Calculated properties

* a-HfO2 dosed with 10.0 HBr per nm², starting from the bare surface, recoil ejection of H3O from the surface, kick along the outward normal to the group H3O as a whole, which has no covalent bonds to the surface and whose O lies 1.36 Å below the highest atom, 1.19 nm² cell at 0 K: r2SCAN+rVV10 on r2SCAN geometries (remark: not checked against measurements; it's an ion on the surface but leaves neutral, so this includes moving an electron; a learned potential made the glass) neutral H3O removal energy at frozen geometry 5.59 eV
* F-43m CdTe containing 4.5×10²⁰ cm⁻³ of Cu_Cd defects (3.12% of Cd sites), periodic array of neutral dopants, at the undoped r2SCAN+rVV10 lattice: DFT (r2SCAN) (remark: not checked against measurements) (E_VBM − E_F)_SOC − (E_VBM − E_F)_noSOC for the rigid-band pristine host with the same number of holes 0.107 eV
* gas-phase protolysis Pt(MeCp)(CH3)(OH)2 + H2O → Pt(MeCp)(OH)3 + CH4: transition-state theory with Eckart tunneling on ωB97M-V//ωB97X-D3(BJ) (remark: this method missed its lab check on rates) log10(k_∞/cm³ molecule⁻¹ s⁻¹) at 100 °C -42.3, log10(k_∞/cm³ molecule⁻¹ s⁻¹) at 200 °C -36.5, log10(k_∞/cm³ molecule⁻¹ s⁻¹) at 300 °C -32.5, log10(k_∞/cm³ molecule⁻¹ s⁻¹) at 400 °C -29.7
* product complex of the gas-phase ligand exchange Ta((CH3)3CN)(N(CH3)2)3 + SiH2Cl2 → Ta((CH3)3CN)(N(CH3)2)2Cl + SiH2ClN(CH3)2, singlet: ωB97X-D3(BJ) r_Ta–N (bond cleaved in the reaction) 2.31 Å, Mayer bond order of the Ta–N bond broken in the reaction 0.42, r_Si–Cl (bond cleaved in the reaction) 4.78 Å, Mayer bond order of the Si–Cl bond broken in the reaction 0.00, Ta–Cl distance (bond formed in the reaction) 2.39 Å, Mayer bond index of the Ta-Cl bond that the reaction creates 0.97
* amorphous indium gallium zinc oxide with an atomic ratio of In:Ga:Zn = 1:3:2, Zn atom (bonded to 5 O; 3.85 Å from the defect) at an O vacancy holding one H (charge -1; as H on metal; the missing O was bonded to 2 Ga and 2 Zn; nearest metals Ga at 1.8 Å, Zn at 2.2 Å, Ga at 2.4 Å, Zn at 3.3 Å and Ga at 3.6 Å): LAK on r2SCAN geometries (remark: such values missed their lab check; a learned potential made the glass; metals trap two of the electrons, and in HSE06 such forms are almost never as stable as charge +1) nuclear quadrupole coupling constant C_Q of ⁶⁷Zn -15.3 MHz
* hydroxylated monoclinic ZrO2(-111), with 4.5 bridging OH per nm², N atom (bonded to 3 C, and to Zr of the surface) of intact adsorbed NMe3, coverage 0.75 per nm²: r2SCAN+rVV10 nitrogen–carbon bond length 1.47 Å, N–Zr bond length to the surface 2.57 Å, z coordinate relative to the highest non-hydrogen atom of the slab without adsorbate 1.1 Å
* 2H-molybdenum ditelluride, point defect Fe(i): DD-RSH-CAM shortest Fe–Te bond length, q = +2 2.77 Å, shortest Fe–Mo bond length, q = 0 2.38 Å, shortest Fe–Mo bond length, q = -1 2.42 Å
* amorphous indium gallium zinc oxide with an atomic ratio of In:Ga:Zn = 1:4:1, Zn atom (bonded to 5 O; 3.22 Å from the defect) at interstitial H (charge -1; as H on metal; nearest metals Ga at 1.5 Å, Ga at 2.6 Å, Ga at 2.6 Å, In at 2.9 Å and Zn at 3.2 Å): LAK on r2SCAN geometries (remark: such values missed their lab check; a learned potential made the glass; usually not the lowest form at this charge; includes a lasting rearrangement of the glass) nuclear quadrupole coupling constant C_Q of ⁶⁷Zn 23.9 MHz
* Ti3AlC(001)/a-HfO2/Ti3AlC(001) MIM structure, O atom (bonded to 3 Hf at 2.03 to 2.29 Å; 3.3 Å from the defect's centre; 4.4 Å into the amorphous HfO2 from the electrode's outer plane) at interstitial O (1.8 Å into the amorphous HfO2 from the electrode's outer plane) in a stack: r2SCAN ΔSCF (remark: atoms' shifts narrowly missed their lab check; one small model of the interface; the stack's own moments are left out; the oxide's binding energies are probably too high) O 1s XPS peak position in binding energy (E_F = 0, calibrated to one measured peak) 531.67 eV
* cubic diamond (carbon), (Ge(C)–N(C)) defect complex, charge 0, spin 1/2, about Cs symmetry, nucleus: C with 4 C at 1.53 to 1.55 Å, 2.34 Å from the atom with the most spin, mean of 2 alike: r2SCAN on HSE06 geometries Voronoi spin population of the atom 0.033 electrons
* Ga-Zn-O in the amorphous phase (Ga:Zn at. ratio 1:2), O atom (neighbours Ga at 1.87 Å (which has 4 O), Zn at 1.96 Å (4 O), Zn at 2.03 Å (4 O), Zn at 2.12 Å (4 O); 2.69 Å from the defect) at an O vacancy (charge +2; the missing O was bonded to 1 Ga and 2 Zn; nearest metals Zn at 2.3 Å, Zn at 2.6 Å, Ga at 2.9 Å, Zn at 3.1 Å and Zn at 3.1 Å): LAK on r2SCAN geometries (remark: such values missed their lab check; a learned potential made the glass) ¹⁷O quadrupolar coupling constant C_Q 2.51 MHz, quadrupole asymmetry parameter η 0.81
* bare (0001)-oriented ruthenium surface, Cl atom (in Cl4W; bonded to W, and to Ru of the surface; one of 3 alike) of reacted WCl6 (split into Cl4W (on Ru) and 2 × Cl (on Ru)), coverage 0.99 per nm²: PBEsol ΔSCF on r2SCAN+rVV10 geometries (remark: its lab check passed, but had no case like this; other products may be lower) BE(Cl 2p3/2) relative to the Fermi edge with single-line experimental calibration 198.93 eV
* initially bare W(110), then modified (added H: 7.1 per nm²), recoil ejection of WH from the surface, kick along the outward normal to the group WH as a whole with ligands that it shared with its neighbours, which has 10 W-W, 2 W-H and 2 H-W bonds to the surface and whose W lies 1.07 Å below the highest atom, 0.85 nm² cell at 0 K, one trajectory after a recoil of 11.43 eV, the departing fragment being the kicked atoms with any ligands that hung on them, less any that have broken away: r2SCAN molecular dynamics maximum restoring force on the departing fragment 4.09 eV/Å, vertical rise of the escaping fragment at the force maximum 1.65 Å
* otherwise H-covered Si(001)-2×1, band of the twist of GeH2 bonded to two Ge (one mode per cell) at the reacting site after the step Ge2H6(g) → Ge2H5* + H* (at the two atoms of one dimer (bare Ge and bare Ge)), 2.4 nm² cell: DFT (PBEsol) (remark: not checked against measurements; the product may have lower forms; rough, from few k-points) IR intensity per cell summed over both in-plane directions 9.3 km/mol
* single-layer WSe2, one impact of a neutral 50 eV Ar atom, incident along the normal, on a line that passes 1.12 Å from Se at the top and 1.16 Å from W 1.7 Å below the top, slab at 0 K, at the moment of the greatest force on the projectile: PBEsol on r2SCAN geometries (remark: not checked against measurements; one trajectory, not a mean) relative potential energy (reference: substrate at rest, projectile far from the surface) 18.98 eV
* RuSi (Pm-3m), dissolved Ti, rich limits set by the pure elements or spontaneous vacancies, ignoring other compounds: RPBE on r2SCAN geometries (remark: not checked against measurements) Ru-rich equilibrium activation enthalpy of interstitial diffusion, with its most stable site as the zero of energy 8.39 eV, Si-rich equilibrium activation enthalpy of interstitial diffusion, with its most stable site as the zero of energy 7.92 eV
* alpha-quartz silica (No. 154), point defect Ir(i), charge +2, spin 1/2, about C1 symmetry, nucleus: O with 2 Si at 1.68 Å and 1 Ir at 2.01 Å, 2.01 Å from the atom with the most spin: r2SCAN on HSE06 geometries (remark: in a test radical the isotropic part was over 25% off the all-electron value) ¹⁷O isotropic hyperfine coupling constant -3.80 MHz, anisotropic ¹⁷O hyperfine coupling constant b (A∥ = a + 2b) -2.85 MHz
* In-Zn-O in the amorphous phase (In:Zn at. ratio 1:2), metal with a share of the trapped electrons at an O vacancy (charge 0): DFT (r2SCAN) (remark: such values missed their lab check, which had only other elements; a learned potential made the glass; some sites may ionize in a larger cell; some sites aren't minima in HSE06; some sites include a lasting rearrangement of the glass) average absolute ¹¹⁵In quadrupole coupling constant C_Q for the 5 sites where In is bonded to 5 O 144 MHz
* B4 zinc oxide, point defect Li(Zn), charge -1, C3v symmetry: PBEsol at r2SCAN's lattice average Li–O bond length over 4 bonds to the defect Li 1.971 Å
* rhenium (No. 194), vacancy-assisted Y migration, on Re's site, paired with a vacancy of Re: PBEsol on r2SCAN geometries (remark: not checked against measurements; may not be converged with the cell's size) solute–vacancy binding energy (positive = attractive) 1.32 eV
* tantalum carbide (No. 225), vacancy-assisted Os migration, on C's site, paired with a vacancy of C: DFT (r2SCAN) q_Bader(Os) at the transition state -1.22 e, m_Os at the TS 0 μB, relaxation volume at the saddle point 19.0 Å³, minimum Os-C distance at the transition state 2.01 Å, minimum Os-Ta distance at the transition state 2.41 Å
* tantalum hemicarbide (No. 164), vacancy-assisted Ca migration, on Ta's site, paired with a vacancy of Ta, rich limits set by the pure elements or spontaneous vacancies, ignoring other compounds: DFT (r2SCAN) (remark: this method missed its lab check; diffusion in real samples may be far faster) diffusion activation energy at the equilibrium vacancy concentration under Ta-rich conditions 8.40 eV, diffusion activation energy at the equilibrium vacancy concentration under C-rich conditions 7.30 eV
* β-gallium oxide (No. 12), (Si(Ga)–Ti(Ga)) defect complex, charge +1, spin 1/2, on the Ga site with 4 O at a mean 1.84 Å and the Ga site with 6 O at a mean 2.00 Å, about Cs symmetry, nucleus: Ga with 4 O at 1.82 to 1.86 Å, 3.3 Å from the atom with the most spin, mean of 2 alike: DD-PBE0 on HSE06 geometries C_Q(⁶⁹Ga) 13.8 MHz, Voronoi spin population of the atom 0.003 electrons
* CF3C(O)O adsorbed on Ir(100): rev-vdW-DF2 q_Bader(ads) -0.53 e, ΔWF on adsorption, 1.19 nm² per adsorbate 0.09 eV, maximum harmonic vibrational wavenumber of the adsorbate 1535 cm⁻¹